## MgV2P2O10 (C2/m)
r²SCAN results
computed bandgap: 1.36 eV

## Y2Ir6Al3B (P-6m2)
r²SCAN results
density of states within about 0.4 eV of the Fermi energy: 0.455 states/eV per atom

## MgSnCl6 (P312)
HSE results
elastic stiffness coefficient c33: 66.47 GPa
elastic stiffness coefficient c44: 18.70 GPa
Poisson's ratio (Voigt–Reuss–Hill average): 0.263
polycrystalline longitudinal elastic wave velocity vl: 4.308 km/s
polycrystalline shear wave velocity: 2.444 km/s
Debye temperature from elastic constants: 282.3 K

## Y₅LiIn₄ (P4/mmm)
r²SCAN results
density of states within about 0.2 eV of the Fermi energy: 0.638 states/eV per atom

## C7H4Br2Se (P21/m)
r2SCAN+D3(BJ)-ATM results
computed Eg (direct): 1.122 eV

## Mn₂Rh₅Cu (I4/mmm), pressurized to 12 GPa
PET-OMat-S (machine-learned potential) results
remark: not the ground state
V/N: 12.4 Å³ per atom

## Pd5PbAs (P4/mmm), -1.6% biaxial strain in the (001) plane
OFR2 results
R(589 nm): 63.81 %
index of refraction n for 589 nm light: 2.806
k at 589 nm: 4.066
index of refraction n for 193 nm light: 1.496
k at 193 nm: 1.794

## chalcopyrite LiInSe₂
HSE results
computed Eg (direct): 2.610 eV
hole eff. mass (directional harmonic avg.): 0.538 m0
expt.: LiInSe2 (Pna21): band gap = 2.85 eV